Computed values

harmonic transition-state theory on RPBE//rev-vdW-DF2 predicts that the Langmuir–Hinshelwood step SiI(a) + H(a) → HI(a) + Si(a) on the Ni-terminated (100) face of delta-phase Ni2Si (cell edges ordered b < a < c) (remark: a bond is so stretched that an adsorbate may be little more than its pieces; a lower path, on which other bonds change too, may exist) has a log10(k_f/s⁻¹) at 200 °C, per site at unit coverages of 0.1, a log10(k_f/s⁻¹) at 300 °C, per site at unit coverages of 2.3 and a log10(k_f/s⁻¹) at 400 °C, per site at unit coverages of 3.9.
RPBE//rev-vdW-DF2 predicts that HCO adsorbed on Rh(111) already carrying 4.0 C adatoms per square nanometre (1.01 nm² cell) (remark: the same calculation in rev-vdW-DF2 missed its lab check on clean surfaces) has an energy of formation from CH4(g), H2O(g) and H2(g) of 2.14 eV.
r²SCAN+rVV10 predicts that MoCl5 adsorbed on a full inhibitor layer of 1,2,4-triazole (bound by triazole → C2H3N3*; 2.6 per nm²) on clean Mo(110) (1.54 nm² cell) (remark: not checked against measurements) has a molecular adsorption energy (negative if bound) of -2.83 eV.
HSE06 predicts that an O atom (bonded to 3 Hf at 2.02 to 2.14 Å; 4.0 Å into the amorphous HfO2 from the interface at the Ga face (0001) of GaN) in a stack of HfO2/GaN(0001) interface (remark: one small model of the interface) has an oxygen partial atomic charge (IAO scheme, ground state) of -0.76 e.
ωB97M-V//ωB97X-D3(BJ) gives the gas-phase dissociation AsH2(NHMe)⁺ → AsH2⁺ + NHMe (remark: not checked against measurements) a dissociation energy D_0 of 3.57 eV.
rev-vdW-DF2 gives the net deposition reaction Mo(CO)6 (g) + 2 SiH3CH3 (g) -> MoSi2 (s) + 6 CO (g) + 2 H2 (g) + 2 CH4 (g) (remark: this method missed its lab check, putting depositions too far uphill) a reaction energy without zero-point or thermal corrections of 2.78 eV, a thermodynamic driving force as ΔG of reaction at 200 °C, each gas at 1 bar of -1.78 eV, a thermodynamic driving force as ΔG of reaction at 300 °C, each gas at 1 bar of -2.66 eV and a thermodynamic driving force as ΔG of reaction at 400 °C, each gas at 1 bar of -3.54 eV.
LAK on r²SCAN geometries predicts that an In atom (neighbours O at 2.04, 2.06 and 2.07 Å; nearest metal Zn at 3.09 Å; 1.73 Å from the defect) with the most spin in its sphere at an O vacancy (charge +1; the missing O was bonded to 1 In and 2 Zn; nearest metals In at 1.7 Å, Zn at 2.1 Å, Zn at 2.7 Å, In at 3.6 Å and In at 3.6 Å) in amorphous In-Zn oxide (In:Zn = 5:1) (remark: not checked against measurements; a learned potential made the glass; the isotropic part lacks core polarization; this form is never the stable one in HSE06) has an isotropic hyperfine constant A_iso of ¹¹⁵In of 3474 MHz, a smallest-magnitude principal value of the ¹¹⁵In hyperfine tensor of 3364 MHz, a ¹¹⁵In HFCC (intermediate-magnitude principal component) of 3366 MHz and a ¹¹⁵In HFCC (largest-magnitude principal component) of 3692 MHz.
a collision-limit estimate on ωB97M(2)//PBE0-D3(BJ) gives the gas-phase reaction GeMe3(SH) → GeMe3 + SH (remark: not checked against measurements) a log10 of an upper bound on the high-pressure rate constant in s⁻¹ at 200 °C of -21.6, a log10 of an upper bound on the high-pressure rate constant in s⁻¹ at 300 °C of -14.8 and a log10 of an upper bound on the high-pressure rate constant in s⁻¹ at 400 °C of -10.0.
HSE06 gives Sr-Zr co-doped wurtzite AlN with 12.5% Sr and 12.5% Zr on the cation sites (stress-free, one quasi-random Al36Sr6Zr6N48 cell, single domain) (remark: not checked against measurements) a piezoelectric constant e33 of 1.37 C m⁻², a piezoelectric constant e31 of -0.60 C m⁻², a piezoelectric constant e15 of -0.33 C m⁻² and a clamped-film piezoelectric coefficient e31,f of -1.17 C m⁻².
LDA gives wurtzite AlN with Zn on 8.33% of the cation sites and Hf on 8.33% of the cation sites (stress-free, one quasi-random Al40Zn4Hf4N48 cell, uniform polarization reversal through the layered hexagonal structure) (remark: the same calculation in r2SCAN+rVV10 missed its lab check; real films switch at far lower fields) an intrinsic coercive field from max. dE/dP along the path, forward switching of 21.3 MV/cm and a homogeneous-switching coercive field from the path's steepest slope, backward of 21.0 MV/cm.
optB86b-vdW predicts that a parallel bilayer of WSe2 sliding from AbA BcB to AbA CaC stacking (under a vertical pressure of 1 GPa, sites lettered from the bottom, anions in capitals) (remark: the same calculation in r2SCAN+rVV10 missed its lab check; sensitive to the choice of valence shells) has a shear DW width (FK model) of 3.49 nm.
rev-vdW-DF2//r²SCAN+rVV10 predicts that the reaction Si3H8(g) + H* → SiH3* + Si2H6(g) (exchange with a surface group; the molecule's Si atom gives one of its own H atoms to the leaving group, and takes the surface's) at a surface Si atom on H/Si(001)-(2×1) with ε∥ = +3.0% (2.51 nm² cell) (remark: not checked against measurements) has an adsorption energy before reaction (negative if bound) of -0.48 eV, an energy of reaction between isolated reactants and isolated products of -0.26 eV, an energy of reaction from isolated reactants to adsorbed products, before any product desorbs of -0.52 eV and an energy cost of desorbing the gaseous product from the surface of 0.25 eV.
r²SCAN with semicore states gives the 18 In atoms in a-InGaZnO (In:Ga:Zn = 1:2:1) (defect-free, quenched sample 2) (remark: such values missed their lab check, which had only other elements; a learned potential made the glass) an avg. ¹¹⁵In QCC magnitude (C_Q, all sites) of 236 MHz, a mean absolute value of C_Q (e²qQ/h) for ¹¹⁵In in the 10 InO5 polyhedra of 247 MHz and a mean absolute value of C_Q (e²qQ/h) for ¹¹⁵In in the 6 InO6 polyhedra of 202 MHz.
HSE06 predicts that self-trapped holes (peroxide, charge state +2) in amorphous In-Zn-O (In:Zn = 1:1) (on atoms within a few Å of an O site at the top of the valence band, originally bonded to Zn at 1.95 Å, Zn at 1.97 Å, Zn at 2.16 Å, In at 2.17 Å, Fermi level at the conduction band minimum, against the perfect film) (remark: a learned potential made the glass; not checked against measurements, and a related check on crystals missed; one site in one model) has a formation energy in charge state +2 of 1.82 eV.
scalar-relativistic CCSD(T) predicts that the scandium–zinc neutral-atom pair in isolation (lowest electronic state found, relative to the separate atoms) (remark: not checked against measurements) has an E_int at R = 0.5 Å of 1134.6 eV, an E_int at R = 0.6 Å of 597.1 eV, an E_int at R = 0.7 Å of 341.2 eV, an E_int at R = 0.8 Å of 209.6 eV, an E_int at R = 0.9 Å of 134.6 eV and an E_int at R = 1 Å of 87.91 eV.
ωB97M-V//ωB97X-D3(BJ) gives the dissociation of RhOBr2 into RhOBr and Br in the gas phase (remark: not checked against measurements) a dissociation energy at 0 K of 2.12 eV.
PBEsol + non-self-consistent spin-orbit coupling on rescaled r²SCAN geometries gives a suspended (11-20)-oriented film, 0.49 nm in thickness, of molybdenum phosphide (MoP) in P-6m2 (3 atomic layers, 300 K, current along [0001]) (remark: not checked against measurements) a conductance per unit width in the ballistic limit (Fermi energy shifted by -0.2 eV) of 2.32 G₀/nm, a conductance per unit width in the ballistic limit (Fermi energy shifted by -0.1 eV) of 1.58 G₀/nm, a conductance per unit width in the ballistic limit (Fermi energy shifted by +0.1 eV) of 2.40 G₀/nm and a conductance per unit width in the ballistic limit (Fermi energy shifted by +0.2 eV) of 2.62 G₀/nm.
PBE0-D3(BJ)//ωB97X-D3(BJ) (ωB97X-V for some structures) gives the gas-phase reaction MoO2Br2 + Si(CH3)(OSiH3)3 → MoO2(CH3)Br + SiBr(OSiH3)3 (second reactant: a molecular model of a methyl; surface modeled: a low-k organosilicate) (remark: not checked against measurements; another of the model's groups binds in the highest saddle, which may lie too low) an enthalpy of activation at 298 K (singlet pathway, from separated reactants) of 164.0 kJ/mol.
HSE06 on r²SCAN+rVV10 geometries gives zinc blende AlN with Li on 4.17% of the cation sites and V on 4.17% of the cation sites (stress-free, one quasi-random Al44Li2V2N48 cell) (remark: not checked against measurements) a VBM relative to wurtzite, aligned at the anions of 1.32 eV and a conduction band minimum relative to that of the wurtzite phase, anion-aligned of -0.32 eV.
r2SCAN predicts that a Ga atom (bonded to 4 O; 3.93 Å from the defect) at an O vacancy holding two H (charge 0; as two H on metals; the missing O was bonded to 2 Ga and 1 Zn; nearest metals Ga at 1.8 Å, Zn at 2.0 Å, Zn at 2.5 Å, Zn at 2.6 Å and Zn at 3.5 Å) in Ga-Zn-O in the amorphous phase (Ga:Zn at. ratio 1:2) (remark: such values missed their lab check; a learned potential made the glass; includes a lasting rearrangement of the glass) has a ⁷¹Ga quadrupolar coupling constant C_Q of 14.4 MHz and a η_Q of 0.20.
HSE06 gives a Ti vacancy in a stack of monoclinic HfO2(001) between Ti3AlC(001) electrodes (4.1 Å inside the electrode from interface 1, at a site bonded to 4 Al + 2 C, 7.5×10¹³ per cm²) (remark: one site in one model; run without spin; only its sign was checked against measurements) a change in electron barrier height, ΔΦ_B,n (positive = higher EWF) of 0.01 eV.
B2GP-PLYP-D3(BJ)//ωB97X-D3(BJ) gives the gas-phase dissociative ionization e⁻ + AuCl2 → AuCl + Cl⁺ + 2 e⁻ (remark: not checked against measurements) a thermochemical threshold at 0 K of 15.34 eV.
HSE06 gives the W interstitial in rutile (titanium dioxide) (remark: the guest may have taken a host atom's site; this charge state isn't settled) a r_min(W–O), charge state q = +6 of 1.78 Å and a r_min(W–O), charge state q = +4 of 1.84 Å.
r2SCAN gives P on O's site in InGaZnO4 in P2/m (with its cations ordered, on the O site with 2 Ga + 2 Zn neighbours at a mean 2.03 Å, net spin 1 μB at charge +2 and 0 μB at charge +1) (remark: one charge is never the lowest (negative U); such values missed their lab check) a relaxation energy in charge state +2, from the equilibrium geometry of charge state +1 of 0.75 eV, a Huang–Rhys factor in charge state +2, starting from the geometry of charge state +1 of 25, an effective harmonic phonon energy of the q = +2 potential energy curve in the +2/+1 configuration coordinate diagram of 23 meV, a relaxation energy in charge state +1, from the equilibrium geometry of charge state +2 of 0.88 eV, a Huang–Rhys factor in charge state +1, starting from the geometry of charge state +2 of 29 and an effective harmonic phonon energy of the q = +1 potential energy curve in the +2/+1 configuration coordinate diagram of 24 meV.
CCSD(T) with measured sublimation enthalpies and rev-vdW-DF2's formation energy of the solid predicts that the reaction Ti(N(CH3)2)4(g) + 7/2 [AlH(CH3)2]2(g) → TiAl2(s) + 4 Al(N(CH3)2)(CH3)2(g) + AlH2(CH3)(g) + 5 CH4(g) has a reaction enthalpy at 298 K of -1.19 eV.
r²SCAN+rVV10 gives H2 adsorption on hydroxylated hexagonal La2O3(0001), OH coverage 10.0 nm⁻² (coverage 0.83 per nm², intact) (remark: one of several forms of this termination; the surface is metastable, as it has a lower form) a d_min(H_ads···La_surf), nonbonded of 3.15 Å and a largest H-H bond length change upon adsorption of 0.009 Å.
r2SCAN gives one added water molecule (whole or as two hydroxyls) in amorphous In-Zn oxide (In:Zn = 1:5) (at a site beside a void where it rests at charge 0 as two hydroxyls, with O bonded to Zn at 1.97 Å, Zn at 2.07 Å, Zn at 2.10 Å, and O bonded to Zn at 1.94 Å, Zn at 2.01 Å, In at 2.21 Å, Fermi level at the conduction band minimum, against water vapour) (remark: a learned potential made the glass; not checked against measurements, and a related check on crystals missed; without dispersion; one site in one model) a formation energy in charge state 0 of -1.38 eV.
optB88-vdW//rev-vdW-DF2 predicts that O2 adsorbed on the Ru(0001) surface precovered with 5.9 × 10^14 C2H5/cm² (1.02 nm² cell) (remark: the same calculation in rev-vdW-DF2 missed its lab check on clean surfaces; an adsorbed state may be short-lived) has an adsorption energy (negative values indicate binding) of -2.01 eV.
HSE06 predicts that V_O with 2 added H near the a-HfO2/a-InGaZnO4 interface (0.8 Å into the amorphous InGaZnO4 from interface 1) (remark: one site in one model; a nearby site is lower; a lower state of another sort isn't counted; includes a wider rearrangement of the stack; a lower structure may be missing; not checked against measurements) has a binding energy of 2 H relative to free atoms (positive = bound), in charge state +2 before and after of 4.97 eV.
RPBE on rescaled PBEsol geometries predicts that the open step along [11-2] on the N-ended (111) surface of TiN in Fm-3m (unreconstructed, one layer high, from the vicinal (375) surface with terraces 7.4 Å wide, lowest-energy edge termination in PBEsol at midway chemical potentials, whose least coordinated atom is N with 3 neighbours, with 1 fewer N atom per period than the crystal and its terraces would have) (remark: such dipoles came out smaller than the few measured ones) has a step dipole per period along the edge (positive values lower the work function) of 2.452 D.
r²SCAN+rVV10//rev-vdW-DF2 predicts that the reaction AlH3(N(CH3)3)* → AlH3* + N(CH3)3* on Ir(111) precovered with 11.6 Al per nm² (1.03 nm² cell) (remark: the same calculation in rev-vdW-DF2 missed its lab check on clean surfaces' barriers; the barrier may be too high, as the path starts above the reactants' lowest state; the saddle has no imaginary mode on a rigid slab; the search may have missed a lower arrangement of the layer; the clean surface's value is doubtful) has a ΔΔE_TS (covered − clean, each vs. gas phase) of 1.90 eV.
TASK on r²SCAN geometries gives GaN (P63mc) with Ge on 6.25% of the Ga sites (2.7×10²¹ cm⁻³) (periodic array of neutral dopants, at the undoped r2SCAN lattice, no spin-orbit coupling) (remark: the same calculation in HSE06 missed its lab check) a theoretical host band gap change from the same number of free electrons alone (jellium countercharge, no dopant atoms) of -0.101 eV, an increase in the absorption threshold energy on adding the same number of electrons to the undoped host in jellium of 2.148 eV, an electron optical effective mass (undoped host, same electron concentration, jellium background) of 0.601 m0 and a Drude plasma frequency of the pristine host with the same electron concentration and a uniform compensating background of 2.51 eV.